| formula | symmetry | system | theory | remark | result |
|---|---|---|---|---|---|
| Br-covered Ir(100) at a coverage of 10.2 Br atoms/nm², starting from the clean surface | - | 1.18 nm² cell | r2SCAN+rVV10 | from a provisional projection | mean ICOHP of the intact Ir–Ir back bonds before modification, for surface Ir bonded to 1 Br of the added atoms -1.62 eV; bond-averaged ICOHP for intact back bonds from surface Ir with 1 added Br to neighboring Ir, after modification -1.53 eV |
| reaction (CH3)2NNH2* → N(CH3)2* + NH2* on Ru(0001) precovered with 1.3 dmbd per nm² | - | 1.59 nm² cell, dmbd: 2,3-dimethylbutadiene | rev-vdW-DF2 | - | breaking N–N bond length in the transition state 1.85 Å; ν_imag of the transition state (magnitude, slab frozen) 405 cm^-1; net charge on the adsorbate at the saddle point (Bader partitioning) -0.11 e; ZPE(TS) − ZPE(reactant state) -0.09 eV |
| ZnO (P63mc) at a doping level of 1.2×10²¹ cm⁻³ (2.78% substitution of Zn by Re) | - | periodic array of neutral dopants, at the undoped r2SCAN lattice, site symmetry 1, no spin-orbit coupling | HSE06 on r2SCAN geometries | not checked against measurements; another form is close in energy, and other methods may prefer it | theoretical average energy of the third-lowest majority-spin impurity band within the band gap, referenced to the valence band maximum 1.63 eV; theoretical bottom of the third-lowest majority-spin impurity band in the gap (above the valence band edge) 1.43 eV; theoretical top of the third-lowest majority-spin impurity band in the gap (above the valence band edge) 1.71 eV; fractional occupation of the third-lowest majority-spin gap-state band 100 %; share on Re of the third-lowest majority-spin impurity band in the gap 46 %; share on Re's neighbors of the third-lowest majority-spin impurity band in the gap 22 % |
| a-HfO2 with F coverage of 6.7 nm⁻² | - | C atom (bonded to 2 H, C and Zn, and to Hf of the surface) of intact adsorbed ZnEt2, coverage 0.84 per nm² | PBEsol ΔSCF on r2SCAN+rVV10 geometries | not checked against measurements; one small patch, and a learned potential made the glass; the surface is metastable, as it has a lower form; a bond of the surface opens | C 1s CLS relative to C bonded to 2 H, C and Zn in gas-phase DEZ 0.01 eV |
| CoSi | P213 | B20 structure, in shear on (001) along [100], other stresses relaxed | r²SCAN | - | strain normal to the shear plane at 18.6% shear strain 1.3 %; strain normal to the shear plane at 19.2% shear strain 1.2 %; strain normal to the shear plane at 20.1% shear strain 1.2 %; strain normal to the shear plane at 21% shear strain 0.8 % |
| diamond (C) | - | Sc_C, charge -1 | PBEsol (partly with r2SCAN force constants) + T-matrix | not checked against measurements; from a small supercell, whose images affect the defect strongly | frequency of the lowest phonon-scattering resonance, sharp or broad, determined from scattering phase shifts 4.4 THz |
| reaction H2* → 2 H* on Al/Ni-terminated NiAl(110) precovered with 7.5 I per nm² | - | 0.94 nm² cell | RPBE//rev-vdW-DF2 | getting through the layer probably has a higher barrier | energy barrier for the surface reaction from the adsorbed initial state 0.78 eV; activation barrier for the back reaction starting from separately adsorbed products 0.41 eV; apparent activation barrier, referenced to the gas-phase reactant 0.79 eV; TS energy shift, covered minus clean surface, gas-referenced 0.40 eV |
| amorphous 1:1:2 indium-gallium-zinc oxide | - | O atom (neighbours Zn at 1.96 Å (which has 3 O), Ga at 2.03 Å (3 O), In at 2.13 Å (5 O), Zn at 2.19 Å (4 O); 2.96 Å from the defect) at an O vacancy (charge 0; the missing O was bonded to 2 In, 1 Ga and 1 Zn; nearest metals Ga at 1.6 Å, In at 1.9 Å, Zn at 2.3 Å, In at 2.7 Å and Ga at 3.0 Å), 1 eV broadening, energy scale calibrated to ZnO's measured peak | r2SCAN with half a core hole | not checked against measurements; a learned potential made the glass; includes a lasting rearrangement of the glass | O K-edge XAS peak cross-section (1st of 2 peaks) 0.90 Mb; O K-edge XANES peak height (absolute cross section, 2nd of 2 peaks) 1.16 Mb |
| bare β-Mo2N(001) | - | ordered monolayer of the amine C8H19N (R-NH2 → RNH2*, R = octyl) | rev-vdW-DF2 | not checked against measurements; r2SCAN+rVV10's magnetism here may be an artefact; the uncoated surface has a lower, rebuilt form; a small difference, which magnifies errors | ΔE per added molecule (3.69 → 5.54 molecules/nm², ΔE < 0 favorable) -1.4 eV |
| near-interface Ga vacancy in an a-HfO2/a-InGaZnO4 stack | - | 1.0 Å into the amorphous InGaZnO4 from interface 1 | HSE | one site in one model; a metastable level; includes a wider rearrangement of the stack; an unsure charge correction; this method missed its lab check | Fermi level above the amorphous InGaZnO4 VBM at which charge states +3 and +2 have equal formation energy 1.44 eV |
| amorphous In-Ga-Zn oxide (In:Ga:Zn = 4:1:1) | - | In atom (bonded to 6 O at 2.08 to 2.35 Å), defect-free, quenched sample 5 | HSE06 on r2SCAN geometries | such values missed their lab check, which had only other elements; a learned potential made the glass | ¹¹⁵In NQCC (C_Q) 142 MHz |
| Al3Nb | I4/mmm | tantalum diffusion by exchange with a vacancy, on Al's site, paired with a vacancy of Al, rich limits set by the pure elements or spontaneous vacancies, ignoring other compounds | PBEsol on r2SCAN geometries | the same calculation in r2SCAN missed its lab check; an upper bound; diffusion in real samples may be far faster | Nb-rich activation energy for diffusion via equilibrium vacancies 2.56 eV; Al-rich activation energy for diffusion via equilibrium vacancies 3.13 eV |